DFT results

According to GGA-PBEsol, a (111)-oriented surface of face-centered cubic Ba (d<sub>slab</sub> = 10.7 Å) has a surface energy of 0.35 J/m2. According to GGA-PBEsol, a (110)-oriented surface of Heusler FeCo<sub>2</sub>Ge (d<sub>slab</sub> = 4.0 Å) has a surface energy of 1.98 J/m2. According to r²SCAN, a (11-20)-oriented surface of AlB2-type Ga<sub>2</sub>Ca (d<sub>slab</sub> = 8.6 Å) (remark: doubtful: it includes the strain energy of another functional's geometry) has a surface energy of 1.18 J/m2. At the PW91 level, a (11-20)-oriented surface of TaLi<sub>2</sub>SbO<sub>6</sub> (space group No. 148) (d<sub>slab</sub> = 7.8 Å) (remark: doubtful: it includes the strain energy of another functional's geometry) shows a surface energy of 1.35 J/m2. At the r²SCAN level, the (111) surface of fluorite-type CoSi2 (space group Fm-3m) (9.3 Å film) shows a surface energy of 1.74 J/m2. According to PET-OMat-S (machine-learned potential), a (11-20)-oriented surface of Hg<sub>2</sub>Pr (space group No. 191) (d<sub>slab</sub> = 5.1 Å) (remark: not the ground state) has a surface energy of 0.67 J/m2. According to GGA-PBEsol, a (100)-oriented surface of W<sub>3</sub>Ti (space group No. 12) (d<sub>slab</sub> = 8.9 Å) has a surface energy of 3.23 J/m2. According to GGA-PBE, a (110)-oriented surface of VTa<sub>2</sub>C<sub>3</sub> (space group No. 139) (d<sub>slab</sub> = 6.6 Å) has a surface energy of 1.46 J/m2. At the revPBE level, a (100)-oriented surface of In<sub>5</sub>As<sub>3</sub>Sb<sub>2</sub> (space group No. 44) (d<sub>slab</sub> = 9.0 Å) (remark: doubtful: it includes the strain energy of another functional's geometry) shows a surface energy of 0.31 J/m2. According to GGA-PBEsol, a (100)-oriented surface of NbTi<sub>5</sub>N<sub>6</sub> (space group No. 12) (d<sub>slab</sub> = 12.7 Å) has a surface energy of 1.52 J/m2. According to PET-OMAD-S (machine-learned potential), a (110)-oriented surface of AlInN<sub>2</sub> (space group No. 122) (d<sub>slab</sub> = 10.0 Å) has a surface energy of 1.86 J/m2. According to r²SCAN, a (0001)-oriented surface of Bi<sub>3</sub>Pt<sub>2</sub>Sb (space group No. 148) (d<sub>slab</sub> = 11.9 Å) (remark: doubtful: it includes the strain energy of another functional's geometry) has a surface energy of 1.02 J/m2.